Relaxed structures from a DFT study of Tc on Ti's site in SrTiO3 (I4/mcm)

They can include metastable forms, forms that only their symmetry keeps from distorting, and reference structures, such as a clean host or a free molecule. Many lattices were held, and may come from another functional. Learned potentials proposed many of the starting structures, and made any amorphous part.

A supercell with the defect (78 O, 26 Sr, 1 Tc and 25 Ti atoms, net moment 3 μB), relaxed in HSE06:
130
Lattice="11.0356 -5.5178 0 8.2767 8.2767 3.913 -2.7588 2.759 11.7386" pbc="T T T"
O 8.344 -2.844 1.907
O 5.55 0.095 1.897
O 11.072 0.094 1.895
O 2.833 2.67 1.896
Sr 11.036 -2.755 1.967
Sr 2.767 0.001 1.976
Sr 8.271 -0.004 1.966
Sr 5.517 2.76 1.971
O 4.184 -1.361 3.801
O 6.941 -1.393 3.784
O 9.701 -1.362 3.804
O 12.459 -1.39 3.778
O 6.934 4.117 3.779
O 12.447 4.128 3.773
O 4.18 4.157 3.8
O 9.697 4.152 3.8
O 15.202 4.166 3.802
Ti 8.254 -2.762 3.925
Ti 5.499 -0.004 3.943
Ti 11.015 -0.005 3.943
O 1.455 1.375 3.92
O 4.211 1.394 3.937
O 6.97 1.366 3.906
O 9.724 1.39 3.936
O 12.478 1.376 3.907
O 15.228 1.393 3.935
Ti 13.784 2.747 3.942
Ti 2.744 2.766 3.94
Ti 8.259 2.757 3.94
Ti 5.512 5.515 3.942
Ti 11.038 5.489 3.938
O 6.933 6.865 3.926
O 9.723 -4.117 3.961
O 9.732 6.895 3.961
O 8.303 -2.653 5.822
O 5.594 -0.091 5.81
O 11.108 -0.092 5.808
O 2.799 2.862 5.81
O 8.313 2.852 5.806
O 13.829 2.859 5.805
O 5.577 5.416 5.814
O 11.118 5.417 5.811
Sr 11.037 -2.764 5.872
Sr 2.746 0.002 5.876
Sr 8.271 0.006 5.875
Sr 13.795 -0.001 5.879
Sr 5.513 2.759 5.879
Sr 11.033 2.753 5.881
Sr 16.563 2.756 5.871
Sr 8.276 5.519 5.88
Sr 13.796 5.517 5.879
O 8.3 8.387 5.851
O 1.422 1.402 7.715
O 4.181 1.366 7.685
O 6.944 1.397 7.716
O 9.7 1.363 7.692
O 12.46 1.397 7.709
O 15.22 1.366 7.688
O 6.938 6.912 7.725
O 9.705 6.88 7.696
Ti 8.257 -2.759 7.814
O 9.728 -1.392 7.827
O 4.21 4.126 7.83
O 9.731 4.126 7.818
O 15.249 4.129 7.825
O 6.973 4.154 7.847
Ti 11.013 5.519 7.849
Ti 8.257 8.279 7.833
O 6.97 -1.363 7.86
Ti 5.492 0.001 7.851
Ti 11.015 0.002 7.854
Ti 2.743 2.756 7.851
Ti 8.254 2.758 7.853
Ti 13.771 2.754 7.855
O 1.452 4.153 7.852
O 12.493 4.151 7.854
Ti 5.496 5.522 7.85
O 8.343 -2.867 9.714
O 5.542 0.106 9.72
O 11.075 0.098 9.719
O 2.829 2.665 9.722
O 8.351 2.669 9.72
O 13.866 2.66 9.72
O 5.551 5.61 9.723
O 11.075 5.609 9.721
O 8.353 8.183 9.723
Sr 2.753 -0.003 9.789
Sr 8.271 0.018 9.779
Sr 0.024 2.758 9.772
Sr 5.511 2.762 9.796
Sr 11.03 2.766 9.792
Sr 2.76 5.515 9.792
Sr 8.27 5.524 9.789
Sr 13.783 5.52 9.785
Sr 5.52 8.271 9.783
O 6.906 -1.369 11.601
O 9.705 -1.345 11.627
O 1.425 4.126 11.603
O 6.945 4.132 11.605
O 12.462 4.123 11.604
O 4.184 4.156 11.629
O 9.702 4.161 11.628
O 15.215 4.154 11.621
O 6.939 9.645 11.598
O 1.449 1.369 11.733
O 6.965 1.38 11.733
O 12.482 1.366 11.733
Tc -2.731 2.759 11.712
O 6.966 6.892 11.734
O 12.491 6.887 11.733
Ti 5.501 -0.011 11.76
Ti 11.039 0.017 11.766
O 4.208 1.398 11.769
O 9.73 1.4 11.76
Ti 2.74 2.754 11.768
Ti 8.255 2.758 11.768
Ti 13.782 2.769 11.764
Ti 5.497 5.509 11.764
Ti 11.01 5.514 11.764
O 4.209 6.912 11.762
O 9.731 6.914 11.763
Ti 8.253 8.279 11.754
O 13.826 2.851 13.629
O 5.589 5.43 13.633
O 11.11 5.43 13.633
O 8.307 8.377 13.632
Sr 11.035 2.761 13.711
Sr 8.273 5.515 13.703
Sr 13.784 5.52 13.698
Sr 5.52 8.255 13.692
